DFT results

At the transition-state theory on rev-vdW-DF2//r2SCAN+rVV10 level, the reaction O-SiCl3* + NH3 → O-SiCl2(NH2)* + HCl (co-reactant's ligand exchange; following O-H* + SiCl4 → O-SiCl3* + HCl; the grafted Si is bonded to one O of the surface) on OH-terminated α-cristobalite SiO2(101), 4.9 single SiOH/nm² (surface cell area 1.63 nm²) (remark: r2SCAN+rVV10 missed its lab check on barriers; the products lie above the transition state) shows a log10 r (r in s⁻¹ per free site), from the gas phase at 1 Torr and 100 °C of 2.8, a log10 r (r in s⁻¹ per free site), from the gas phase at 1 Torr and 200 °C of 2.9, a log10 r (r in s⁻¹ per free site), from the gas phase at 1 Torr and 300 °C of 2.9, a log10 r (r in s⁻¹ per free site), from the gas phase at 1 Torr and 400 °C of 3.0, a common logarithm of the rate constant in s⁻¹ for the adsorbed reactant to cross the barrier at 100 °C of 4.6 and a common logarithm of the rate constant in s⁻¹ for the adsorbed reactant to cross the barrier at 200 °C of 6.4.

According to transition-state theory on HSE06-D3(BJ)//r2SCAN+rVV10, the reaction SiH2Cl2(g) → SiHCl2* + H* (dissociative adsorption) at the two atoms of one dimer (bare Si and bare Si) on clean Si(001)-(2×1) (surface cell area 2.36 nm²) (remark: r2SCAN+rVV10 missed its lab check on barriers) has a log10 r (r in s⁻¹ per free site), from the gas phase at 1 Torr and 400 °C of 3.6, a log10 r (r in s⁻¹ per free site), from the gas phase at 1 Torr and 600 °C of 3.1, a log10 r (r in s⁻¹ per free site), from the gas phase at 1 Torr and 800 °C of 2.9, a log10 r (r in s⁻¹ per free site), from the gas phase at 1 Torr and 1000 °C of 2.7, a common logarithm of the rate constant in s⁻¹ for the adsorbed reactant to cross the barrier at 400 °C of 11.0 and a common logarithm of the rate constant in s⁻¹ for the adsorbed reactant to cross the barrier at 600 °C of 11.3.

At the transition-state theory on rev-vdW-DF2//r2SCAN+rVV10 level, the etch step *HfF + HF(g) → *HfF-F + H (on 1 O) (HF splitting its H-F bond; once the site has reacted with 1 HF) on clean a-HfO2 (surface unit cell of 1.19 nm²) (remark: not checked against measurements; one patch of a glass that a learned potential made) shows a log10 r (r in s⁻¹ per free site) from the gas phase at 1 Torr, 25 °C of 4.4, a log10 r (r in s⁻¹ per free site) from the gas phase at 1 Torr, 250 °C of 3.5, a log10 r (r in s⁻¹ per free site) from the gas phase at 1 Torr, 600 °C of 3.2, a lg(k/s⁻¹) at 25 °C, reactant already adsorbed of 6.6, a lg(k/s⁻¹) at 250 °C, reactant already adsorbed of 8.9 and a lg(k/s⁻¹) at 600 °C, reactant already adsorbed of 10.1.

According to transition-state theory on HSE06-D3(BJ)//r2SCAN+rVV10, the etch step (*N)2SiF2 + HF(g) → (*N)SiF3 + *NH (HF breaking the Si-N back bond; once the site has reacted with 1 HF) on non-crystalline Si3N4 with surface concentrations [NH2] = 4.3 nm⁻² and [NH] = 4.3 nm⁻² (Si center, neighbors before reaction F (1.59 Å), F (1.61 Å), N (1.73 Å) and N (1.75 Å), scission of the 1.73 Å bond, 1.16 nm² cell) (remark: r2SCAN+rVV10 missed its lab check on barriers; its edge-sharing tetrahedra may be unusually reactive; one patch of a glass that a learned potential made; one site of one small amorphous model; the surface is metastable, as it has a lower form) has a log₁₀ of the barrier-crossing rate (s⁻¹ per free site) from the gas phase at 25 °C and 1 Torr of -13.3, a log₁₀ of the barrier-crossing rate (s⁻¹ per free site) from the gas phase at 250 °C and 1 Torr of -6.5, a log₁₀ of the barrier-crossing rate (s⁻¹ per free site) from the gas phase at 600 °C and 1 Torr of -2.9, a log10 of the rate constant in s⁻¹ for passage from the adsorbed state through the TS at 25 °C of -9.3, a log10 of the rate constant in s⁻¹ for passage from the adsorbed state through the TS at 250 °C of 0.0 and a log10 of the rate constant in s⁻¹ for passage from the adsorbed state through the TS at 600 °C of 4.9.

At the transition-state theory on rev-vdW-DF2//r2SCAN+rVV10 level, the reaction SiH4(g) + Cl* → H* + SiH3Cl(g) (exchange with a surface group; the two bonds swap partners) at a surface Si atom on Cl/Si(001)-(2×1) with one subsurface Ge atom under the active site (surface cell area 2.36 nm²) (remark: not checked against measurements) shows a log10 r (r in s⁻¹ per free site), from the gas phase at 1 Torr and 400 °C of -7.9, a log10 r (r in s⁻¹ per free site), from the gas phase at 1 Torr and 600 °C of -5.4, a log10 r (r in s⁻¹ per free site), from the gas phase at 1 Torr and 800 °C of -3.7 and a log10 r (r in s⁻¹ per free site), from the gas phase at 1 Torr and 1000 °C of -2.6.

According to transition-state theory on RPBE//r2SCAN+rVV10, the reaction PH3(g) → PH2* + H* (dissociative adsorption) at neighbouring atoms of two dimers in one row (bare Ge and bare Ge) on clean Ge(001)-(2×1) (surface cell area 2.56 nm²) (remark: r2SCAN+rVV10 missed its lab check on barriers) has a log10 r (r in s⁻¹ per free site), from the gas phase at 1 Torr and 300 °C of -0.4, a log10 r (r in s⁻¹ per free site), from the gas phase at 1 Torr and 400 °C of 0.0, a log10 r (r in s⁻¹ per free site), from the gas phase at 1 Torr and 500 °C of 0.3, a common logarithm of the rate constant in s⁻¹ for the adsorbed reactant to cross the barrier at 300 °C of 7.1, a common logarithm of the rate constant in s⁻¹ for the adsorbed reactant to cross the barrier at 400 °C of 7.9 and a common logarithm of the rate constant in s⁻¹ for the adsorbed reactant to cross the barrier at 500 °C of 8.5.